First-principles data

MgRu2Si in Fm-3m, no. 225
functional: DFT-r2SCAN
remark: metallic, and in good metals electrons carry most of the heat
ratio of bulk modulus to shear modulus: 2.26
P-wave velocity VP: 6.48 km s⁻¹
transverse speed of sound: 3.42 km s⁻¹
Debye-averaged speed of sound: 3.82 km s⁻¹
Debye temp.: 482 K
glass limit of κ_lat: 1.3 W/m·K

Nb2V4Ge3C3 in C2/c, no. 15
functional: DFT-r2SCAN
mean Bader atomic volume of niobium: 12.6 Å³
mean Bader atomic volume of vanadium: 9.1 Å³
mean Bader atomic volume of germanium: 18.7 Å³
mean Bader atomic volume of carbon: 11.1 Å³

LaAu11Zn in C2/m, no. 12
functional: DFT-r2SCAN
density of states at the Fermi level: 0.27 per eV per atom

Cs3W2Cl9 in P63/mmc
functional: r²SCAN+U+rVV10
C11: 31.6 GPa
C12: 11.2 GPa
C13: 8.1 GPa
C33: 28.4 GPa
C44: 7.7 GPa

Ra2CaPuO6 in C2/m, no. 12
functional: r²SCAN+U
Pu–O nearest-neighbor distance: 2.07 Å
Ca–O nearest-neighbor distance: 2.32 Å
Ra–O nearest-neighbor distance: 2.87 Å

Rb2NaCmBr6 in Fm-3m, no. 225
functional: r²SCAN+rVV10
calculated E_gap: 3.7 eV

Ag2GaSnSe4 in I-4, no. 82
functional: r²SCAN+rVV10
relative change in magnetic moment per unit volumetric strain, (dM/M)/(dV/V): 2.12
bulk modulus B: 53.5 GPa

PuTa4O11 in P6_322, no. 182
functional: r²SCAN+U
calculated E_gap: 0.0 eV